DFT results

With r2SCAN+rVV10, we obtain for rhombohedral CsNaSn2I6 in R3 a quadrupole coupling size (Na) of 0.219 MHz and a highest NQR line (Na) of 0.109 MHz.
Calculations on orthorhombic MnGeO in Pmn21 with r2SCAN meta-GGA yield a quadrupole coupling size (Ge) of 78.8 MHz, a highest NQR line (Ge) of 12.9 MHz, a field gradient Vzz (O) of 4.42 ×10²¹ V/m², a field gradient's asymmetry (O) of 0.72, a quadrupole coupling size (O) of 2.74 MHz and a highest NQR line (O) of 0.758 MHz.
With r2SCAN meta-GGA, we obtain for trigonal CrTi3S6 in P-31c a quadrupole coupling size (S) of 4.86 MHz and a highest NQR line (S) of 2.57 MHz.
With r2SCAN meta-GGA, we obtain for rhombohedral BaCo12B6 in R-3m a quadrupole coupling size (B) of 0.658 MHz and a highest NQR line (B) of 0.340 MHz.
Calculations on monoclinic Y4GeSbSe2 in P2/m with r2SCAN+rVV10 yield a quadrupole coupling size (Sb) of 29.9 MHz and a highest NQR line (Sb) of 8.46 MHz.
Calculations on ZrIrPtCu in Pmmm with r2SCAN meta-GGA yield a quadrupole coupling size (Cu) of 12.9 MHz and a highest NQR line (Cu) of 6.53 MHz.
With r2SCAN+rVV10, we obtain for monoclinic CsRb2KI4 in P2/m a quadrupole coupling size (K) of 0.304 MHz and a highest NQR line (K) of 0.155 MHz.
Calculations on monoclinic CaAu4Ge2 in C2/m with r2SCAN meta-GGA yield a quadrupole coupling size (Ge) of 26.0 MHz and a highest NQR line (Ge) of 4.20 MHz.